Simulation summary

PrGaC (Cmcm) by r²SCAN → density 6.35 g/cm³, energy relative to competing phases 290 meV per atom, D(E$_{F}$) 0.20 per eV per atom
silver bismuth oxide Ag$_{2}$BiO$_{3}$ (Pnn2, No. 34) by Boltzmann equation in r2SCAN → mean relative phonon linewidth at 300 K (BTE, r2SCAN) 19.90 %
MgCd4Se5 (I-4) by r2SCAN+rVV10 → V/N 27.9 Å³ per atom
rubidium tin oxide Rb$_{2}$Sn$_{2}$O$_{3}$ (R-3m, No. 166) by strained cells' levels (r2SCAN, without spin-orbit coupling) → hole deformation potential 0.6 eV